Computed values

r2SCAN+D3(BJ) gives CdSnO<sub>2</sub> (P2<sub>1</sub>/m, no. 11) (remark: doubtful: it includes the strain energy of another functional's geometry) an enthalpy of formation of -1.30 eV atom⁻¹.

LDA gives LiAlS2 (R3m) an enthalpy of formation of -1.35 eV atom⁻¹.

r²SCAN gives AuPdTi (I4mm, no. 107) an enthalpy of formation of -0.64 eV atom⁻¹.

PBEsol predicts that CdIr<sub>2</sub>Sc (Fm-3m, no. 225) has an enthalpy of formation of -0.36 eV atom⁻¹.

AM05 predicts that Cu<sub>5</sub>Mg<sub>5</sub>SrBa (Pmmm, no. 47) (remark: doubtful: it includes the strain energy of another functional's geometry) has an enthalpy of formation of 0.02 eV atom⁻¹.

HSE06 gives thorium nitride fluoride (R-3m, no. 166) an enthalpy of formation of -2.99 eV atom⁻¹.

PET-OMat-S (machine-learned potential) predicts that Ag<sub>6</sub>AuCuSc<sub>4</sub> (I4mm, no. 107) has an enthalpy of formation of -0.37 eV atom⁻¹.

PBEsol gives ZrTiMoO6 (Cm) an enthalpy of formation of -2.76 eV atom⁻¹.

PET-MAD-S 1.6 (machine-learned potential) predicts that RbCsH<sub>2</sub> (P4/mmm, no. 123) has an enthalpy of formation of -0.21 eV atom⁻¹.

HSE06 predicts that Mo<sub>2</sub>Zr<sub>2</sub>C<sub>3</sub> (R-3m, no. 166) (remark: doubtful: it includes the strain energy of another functional's geometry) has an enthalpy of formation of -0.27 eV atom⁻¹.

r²SCAN gives TiMoCo4Ag2 (P-4m2) an enthalpy of formation of 0.40 eV atom⁻¹.

PET-MAD-S 1.6 (machine-learned potential) predicts that ditantalum boride (I4/mcm, no. 140) has an enthalpy of formation of -0.59 eV atom⁻¹.